Calculated properties

With DFT-LDA, we obtain for Ca replacing Nb (CaNb) (6-fold site) in Nb3Si2 (P4/mbm) (1 in 18) a DOS near EF (about ±0.4 eV) of 0.541 states/eV per atom.
Calculations on Cr replacing Pt (CrPt) in fluorite-type platinum dialuminide (1 in 8) with DFT-LDA yield a DOS near EF (about ±0.4 eV) of 0.481 states/eV per atom, a spin polarization P close to the Fermi level of -9.50 %, a cell spin magnetic moment of 2.834 μB and a largest single-site spin moment (m_max) of 2.389 μB.